Calculated properties

PBEsol gives Pt3Cu (P-6m2) (on the lattice of Ru3Cu) a product of resistivity and electron mean free path in the ab plane of 4.540 10⁻¹⁶ Ω m² and a c-axis resistivity–mean free path product of 7.868 10⁻¹⁶ Ω m².
optB86b-vdW gives trigonal AlCNTa (P3m1, no. 156) a density of electronic states g(E) within roughly 0.2 eV on either side of the Fermi level of 0.499 states/eV per atom and a Fermi velocity averaged over the Fermi surface of 2.491 10⁵ m/s.
PBEsol predicts that antifluorite potassium telluride (+2% biaxial strain in the (001) plane, other dimensions held) has an average distance from each atom to its closest neighbor of 3.545 Å, a shortest bond length from Te to its first coordination sphere of 3.545 Å and a longest Te–X distance (X = first-shell neighbor) of 3.545 Å.
LDA gives Cs3Br2Cl (P-3m1) a CBM effective mass of 0.51 m_e.